First-principles data

r²SCAN+rVV10 gives the etch step (*GeH)(*Si)2SiF + HF(g) + H2O(g) → (*Si)2SiF2 + *GeH2 + H2O(g) (HF breaking the Si-Ge dimer bond, with H2O as the proton's relay) on Si0.5Ge0.5(100)-2×1 with one H saturating the dangling bond of each dimer atom (Si site with initial bond lengths Si–F 1.62 Å, Si–Si 2.35 and 2.36 Å, Si–Ge 2.46 Å, cleavage of the 2.46 Å bond, 1.22 nm² surface cell) (remark: not checked against measurements; one random arrangement of the alloy) a combined adsorption energy E_ads of both molecules in the pre-reaction complex (negative if favourable) of -0.87 eV, an overall reaction energy (isolated reactants to isolated products) of -1.51 eV, a ΔE (separated reactants → adsorbed products) of -1.73 eV and a desorption energy E_des of the volatile product of 0.22 eV.
DFT (PBEsol) predicts that a perovskite (SrTiO3)_4 cell with In occupying 1 and Ta occupying 1 of the Ti positions (most stable configuration found, fully relaxed, P1 symmetry, pseudocubic a ≤ b ≤ c, clamped single-domain values at 0 K) (remark: the same calculation in r2SCAN+rVV10 missed its lab check; the cell is polar, so this may be a frozen ferroelectric's response; omits the quantum motion that keeps real SrTiO3 non-polar) has a large-signal εr (E ∥ c, ±1 MV/cm) of 76.4, a field-induced polarisation along c at 1 MV/cm, stiffer sense of 6.07 μC/cm2, a capacitive energy density on charging to 1 MV/cm along +c or −c, whichever is dielectrically stiffer of 2.87 J/cm³, a field-induced polarisation along c at 1 MV/cm, softer sense of 7.27 μC/cm2 and a Wst at 1 MV/cm (field along the softer of ±c) of 3.57 J/cm³.
TASK on r²SCAN+rVV10 geometries gives the short-circuited Ru(0001)/Pca2_1-Hf0.5Zr0.5O2(111)/Ru(0001) heterostructure (6 cation planes thick, ordered alloy, hcp Ru strained to fit the film, abrupt single-domain model, polarization counted from cubic fluorite, with 1 O removed for each outermost cation at its top interface) (remark: not checked against measurements) a Δ[(φn,top + φn,bottom)/2] between polarization states (up − down) of -0.23 eV.
r2SCAN meta-GGA gives molybdenum replacing aluminum (Mo_{Al}) in normal spinel MgAl2O4 (remark: the spin is unsure) an unpaired-spin count for q = +3 of 0.0, an unpaired-spin count for q = +2 of 1, an unpaired-spin count for q = +1 of 2, an unpaired-spin count for q = 0 of 3, an unpaired-spin count for q = -1 of 2 and a m_loc(Mo), q = +2, PAW-sphere projection of 0.85 μ_B.
r²SCAN+rVV10 predicts that the etch step (*O)2SiF2 + H2(g) → (*O)SiHF2 + *OH (H2 breaking the Si-O back bond; once the site has reacted with 1 HF) on single-silanol-terminated (101) surface of α-cristobalite SiO2 with a hydroxyl density of 4.9 nm⁻² (1.63 nm² supercell) (remark: this method missed its lab check on barriers) has a forward barrier from the adsorbed state of 2.29 eV, an energy of the transition state with respect to the infinitely separated reactants of 2.20 eV and an energy barrier for the reverse reaction of 1.27 eV.
HSE06 hybrid DFT predicts that orthorhombic NiGe2 (Cmce) (r2SCAN-optimized geometry, lattice parameters a > b > c) has a ballistic-limit conductance per cross-sectional area, current crossing the (001) plane of 0.640 ×10¹⁵ S/m², a ballistic-limit conductance per cross-sectional area, current crossing the (100) plane of 0.400 ×10¹⁵ S/m², a ballistic-limit conductance per cross-sectional area, current crossing the (010) plane of 0.644 ×10¹⁵ S/m², a ballistic-limit conductance per cross-sectional area, current crossing the (110) plane of 0.623 ×10¹⁵ S/m², a ballistic-limit conductance per cross-sectional area, current crossing the (101) plane of 0.627 ×10¹⁵ S/m² and a ballistic-limit conductance per cross-sectional area, current crossing the (011) plane of 0.679 ×10¹⁵ S/m².
HISS gives a tin–vacancy defect pair (Sn_{Hf}–Vac_{O}) in monoclinic HfO2 (3-fold Hf-coordinated O site, mean distance 2.08 Å, total magnetic moment 0 μB for q = +2 and 1 μB for q = +1, metastable configuration for q = +1) (remark: one charge is never the lowest (negative U); such values missed their lab check) a classical (Franck-Condon) emission energy for radiative electron capture at charge +2 of 0.85 eV and a Franck-Condon photoionization energy for electron release from charge +1 of 4.26 eV.
HSE06 + Boltzmann transport with a constant mean free path gives beta-brass (CuZn) (Pm-3m) (at the r2SCAN equilibrium geometry) (remark: the same calculation in r2SCAN missed its lab check) an apparent charge-carrier density from the modulus of the mean Hall constant at 295 K of 14.0 ×10²² cm⁻³ and a Hall mobility per nm of mean free path at 295 K of 0.625 cm²/Vs.
rev-vdW-DF2 gives adsorbed SiFI on Si-terminated tetragonal WSi2(112) (remark: this method missed its lab check) an E_form using HF, SiH4, HI and H2 gases as references of -2.71 eV.
r2SCAN meta-GGA predicts that N_O in amorphous Ga-Zn oxide (Ga:Zn = 1:5) (on a fourfold-coordinated O site with Zn neighbors at 1.82, 2.05, 2.12 and 2.18 Å in the defect-free host) (remark: a learned potential made the glass; not checked against measurements, and a related check on crystals missed; a single hole may be bound too weakly; one site in one model) has an Ec − ε(0/-1) of 0.67 eV and an ε(0/-1) − Ev of 0.63 eV.
ωB97M-V//r²SCAN+rVV10 predicts that the reaction C3H7Cl2Si* + H* → C3H8 + Cl2Si* at a full inhibitor layer of trichloro(propyl)silane (bound by Si(nPr)Cl3 + H* → SiC3H7Cl2* + HCl; 2.7 per nm²) on amorphous Al2O3 film surface with an areal OH density of 7.2/nm² (1.11 nm² surface unit cell) (remark: r2SCAN+rVV10 missed its lab check on layers' densities and losses; a lower path may exist; one patch of a glass that a learned potential made; the saddle may be that of another motion; the slab has a lower form) has an activation energy of 2.42 eV.
r2SCAN meta-GGA gives an O atom (bonded to 1 In and 3 Zn; to 1 Ga and 3 Zn without the defect; 3.41 Å from the defect) at interstitial H (charge -1; as a hydroxyl; nearest metals Ga at 2.2 Å, Zn at 2.3 Å, Ga at 2.7 Å, Ga at 2.7 Å and In at 3.0 Å) in InGaZnO4 in the amorphous phase (remark: such values missed their lab check; a learned potential made the glass; metals trap two of the electrons, and in HSE06 such forms are almost never as stable as charge +1) a ¹⁷O C_Q of -2.75 MHz and an electric-field-gradient (EFG) asymmetry η of 0.52.
rev-vdW-DF2//r²SCAN+rVV10 gives the etch reaction Mo(s) + 5 CO(g) → Mo(CO)5(g) of bulk Mo (Im-3m) (remark: only r2SCAN+rVV10 has a lab check's verdict) an overall reaction energy per atom removed of -3.27 eV.
r²SCAN + Boltzmann transport with a constant relaxation time gives Rh (at the r2SCAN equilibrium geometry) (remark: this method missed its lab check on Hall coefficients for a constant mean free path) a weak-field ordinary Hall coefficient at 295 K of 0.652 ×10⁻¹⁰ m³/C.
r2SCAN meta-GGA gives (111) cleavage with Cu replacing Pt atoms at the fracture plane in cubic Pt (Fm-3m) (Cu coverage 3.72 atoms nm⁻² or 1 per 4 primitive 1×1 cells of the plane, no net cell charge, cut through a 2.27 Å interlayer gap, Cu embedded in the bulk before separation) (remark: a lower, probably false magnetic state was set aside) a Cu Bader charge of 0.48 e, a closest Cu-Pt contact of 2.73 Å and a dilation normal to the plane of the sheet of -0.08 Å.
r²SCAN on r²SCAN+rVV10 geometries gives an F atom (bonded to Si of the surface; one of 2 alike) of reacted F2 (split into 2 × F (on Si)) on clean Si(100)-p(2×2) with buckled dimers (θ = 0.85 nm⁻²) (remark: other products may be lower) a Bader atomic charge q(F) in the electronic ground state of -0.86 e, a Bader charge of F with the core hole (hole charge included) of -0.05 e, an adsorbate Bader electron gain in the core-hole state (overstates charge transfer) of 0.19 and a max–min spread in initial-state F 1s chemical shifts among like atoms of 0.17 eV.